- amorphous Al2O3 with a surface fluorine density of 7.2 nm⁻², surface Al atom (bonded to 2 F and 3 O; 1.5 Å below the surface's top heavy atom): PBEsol ΔSCF on r2SCAN+rVV10 geometries (remark: its lab check passed, but had no case like this; one small patch, and a learned potential made the glass; the surface is metastable, as it has a lower form) XPS chemical shift of Al 2p3/2 from the substrate component -0.11 eV
- bare NiAl(110), surface Al atom (bonded to 6 Ni and 3 Al, and to O of the adsorbate; level with the adsorbate-free surface's top heavy atom; one of 2 alike) beside reacted acetic acid (split into C2H3O (on Al and Ni) and OH (on Al and Ni)), coverage 1.08 per nm²: RPBE ΔSCF on r2SCAN+rVV10 geometries (remark: its lab check passed, but had no case like this; other products may be lower) XPS chemical shift of Al 2p3/2 from the substrate component 0.41 eV
- clean (110)-oriented RuAl surface, surface Al atom (bonded to 6 Ru and 2 Al, and to Si of the adsorbate; 0.2 Å above the adsorbate-free surface's top heavy atom) beside reacted SiH3(NiPr2) (split into C6H15NSi (on Al and Ru) and 2 × H (on Ru)), at a coverage of 1.00/nm²: PBEsol ΔSCF on r2SCAN+rVV10 geometries (remark: its lab check passed, but had no case like this; other products may be lower) XPS chemical shift of Al 2p3/2 from the substrate component 0.67 eV
- AlN(0001) with 3/4 ML of F (1 ML = one per top-layer Al atom), surface Al atom (bonded to 3 N and F; 1.8 Å below the adsorbate-free surface's top heavy atom) beside reacted AlCl3 (split into AlCl2 (on Al and F) and Cl (on Al)), at a coverage of 1.00/nm²: HSE06 ΔSCF on r2SCAN+rVV10 geometries (remark: its lab check passed, but had no case like this; the slab has an unscreened polarization field; the slab's own field lowers the top's lines by roughly 0.55 eV against the substrate's; other products may be lower) XPS chemical shift of Al 2p3/2 from the substrate component 0.94 eV